DFT results

* Ag2CrO4 (Fddd, No. 70): r2SCAN+rVV10 net moment 0.00 μB/atom
* Na4C2N4H2(CN2) (C2, No. 5): r2SCAN net moment 0.00 μB/atom
* NaZrCl4 (P2/m, No. 10): HSE06+D3 net moment 0.00 μB/atom
* BaW2P2 (P-6m2, No. 187): r2SCAN net moment 0.00 μB/atom
* Ba(OH)F (Imm2, No. 44): r2SCAN+rVV10 net moment 0.00 μB/atom
* Li2NiRu3Si2 (P-4m2, No. 115): r2SCAN net moment 0.00 μB/atom
* K2PtSb2 (Cmcm, No. 63): r2SCAN+rVV10 (remark: the magnetic order is undecided) net moment 0.06 μB/atom
* BaCuBiAs (I4/mmm, No. 139): r2SCAN net moment 0.00 μB/atom
* ordered Zr0.25Ti0.75Fe2Si (Pm-3m, No. 221): r2SCAN net moment 0.00 μB/atom
* SrZn2 (Imma): r2SCAN net moment 0.00 μB/atom
* α-BiAsO4: r2SCAN net moment 0.00 μB/atom
* SrIr2S4 (C2/m, No. 12): r2SCAN net moment 0.00 μB/atom
* Rb2AgRhI6 (P-3m1): PBEsol net moment 0.00 μB/atom
* Zr5CdPb3 (P6_3/mcm, No. 193): r2SCAN net moment 0.00 μB/atom
* PbIn2S4 (Pnma): r2SCAN net moment 0.00 μB/atom
* Li2BiI2 (P-3m1): r2SCAN+rVV10 net moment 0.00 μB/atom
* PtBi2 (Fm-3m, No. 225): PBEsol net moment 0.00 μB/atom
* hexagonal Li3Sb (P63/mmc): HSE06 net moment 0.00 μB/atom
* cubic CsGeCl3 (Pm-3m, No. 221): r2SCAN+rVV10 net moment 0.00 μB/atom
* RhZnSb (F-43m, No. 216): r2SCAN+rVV10 net moment 0.00 μB/atom
* RbPb2Ta3O10 (Amm2): r2SCAN net moment 0.00 μB/atom
* LiIrAl2 (Fm-3m, No. 225): r2SCAN net moment 0.00 μB/atom
* Cs2SnF4 (Cmcm, No. 63): r2SCAN+rVV10 net moment 0.00 μB/atom
* Sr2CoH6 (Fm-3m, No. 225): r2SCAN net moment 0.00 μB/atom